DFT results

With r2SCAN+rVV10, we obtain for a surface Si atom (bonded to 4 Ni and Si, and to N of the adsorbate; level with the adsorbate-free surface's top heavy atom) beside intact adsorbed trisilylamine on clean NiSi(010) surface (indexed in Pnma with b as the shortest axis) (adsorbed at a surface density of 0.89 × 10¹⁴ per cm²) (remark: the thin slab distorts; the surface is metastable, as it has a lower form; partly dissociated, with a bond stretched by over 18%; at best metastable, as a reacted form is lower) a min. Si-Ni bond distance of 2.29 angstrom, a largest bond length d(Si–Ni) of 2.73 angstrom, a silicon–silicon bond length of 2.42 angstrom and a substrate–adsorbate bond distance d(Si–N) of 1.89 angstrom.